- VNbFe4 (F-43m): SevenNet-0 (machine-learned potential) lowest optical-branch frequency at the BZ center (negative for an imaginary mode) 115.0 cm⁻¹
- TiSn<sub>2</sub>S<sub>5</sub>Se (Cm, #8): M05-2X calculated band-gap energy 3.48 eV
- C6H4BrN3 (Fdd2): HSE06+D3(BJ) calculated band-gap energy 4.20 eV
- Mg<sub>3</sub>MnO<sub>4</sub> (Cmmm, #65): MACE-MPA-0 (machine-learned potential) (remark: not the ground state) lowest optical-branch frequency at the BZ center (negative for an imaginary mode) 155.3 cm⁻¹
- Zr4N5 (C2/m): DFT-r2SCAN length of lattice vector a 10.78 Å, b-axis lattice constant 3.223 Å, unit cell dimension c 8.121 Å, theoretical density 6.074 g/cm^3, average nearest-neighbour interatomic distance 2.158 Å, conventional unit-cell parameter β 122.6 deg
- PbZrO<sub>3</sub> (lead zirconium oxide) (R-3c, #167), +3% [1-100]/[0001] shear strain: DFT-PBEsol harmonic mean of the directional hole effective masses 0.743 m0, median optical transition energy 5.939 eV, E<sub>strain</sub> 1.089 meV/atom, σ<sub>shear</sub> 1.348 GPa
- GdSH (P-6m2): MACE-MPA-0 (machine-learned potential) second-order elastic constant C<sub>44</sub> 58.02 GPa, Poisson's ratio (Hill) 0.197, isotropic aggregate V<sub>P</sub> 5.065 km s⁻¹, transverse sound velocity v<sub>t</sub> of the polycrystalline aggregate 3.112 km s⁻¹, θ<sub>D</sub> from elastic constants 408.0 K
- Rb<sub>6</sub>Fe<sub>2</sub>O<sub>5</sub> (Cm, #8): DFT-r2SCAN calculated band-gap energy 1.79 eV
- ZrAuCuIn (F-43m, #216), in the unit cell of ZrRhCuIn: MGGAC N(E) within ~0.2 eV of E<sub>F</sub> 0.343 states/eV per atom, ⟨v<sub>F</sub>⟩ 6.605 10⁵ m/s
- Cs4Mg2Cd2Sb3As (Fmm2), at 1.5 GPa: DFT-PBEsol calculated direct gap E<sub>g</sub>,dir 0.367 eV
- Zr<sub>5</sub>Al<sub>2</sub>C<sub>3</sub> (R-3m, #166): DFT-HSE06 calculated band-gap energy 0.00 eV
- GaB<sub>3</sub>N<sub>2</sub>P<sub>2</sub>, two-dimensional (2D) nanosheet, in-plane uniaxial ε = +2%, ⊥ shortest lattice translation, other dimensions kept constant: vdW-DF3-opt2 (remark: doubtful) ionization energy 5.37 eV
- Si3P4 (P-43m), on the lattice of Si3As4: DFT-PBEsol G<sub>VRH</sub> 41.63 GPa, VRH Young's modulus 93.09 GPa, second-order elastic constant C<sub>11</sub> 83.97 GPa, second-order elastic constant C<sub>12</sub> 18.94 GPa, second-order elastic constant C<sub>44</sub> 49.11 GPa
- Rb<sub>2</sub>SCl<sub>4</sub>Br<sub>2</sub> (I4/mmm, #139): DFT-HSE06 calculated band-gap energy 2.56 eV
- Ba<sub>2</sub>SiSSe<sub>3</sub> (P2<sub>1</sub>/m, #11): SevenNet-l3i5+D3(BJ) (machine-learned potential) (remark: without LO-TO splitting) top zone-centre optical mode 485 cm⁻¹
- AsS2 (C2/m), +1% uniaxial strain along [010]: HSE06+D3 calculated direct gap E<sub>g</sub>,dir 2.219 eV, harmonic mean of the directional hole effective masses 0.395 m0, E<sub>strain</sub> 0.570 meV/atom, uniaxial stress (tension positive) 0.803 GPa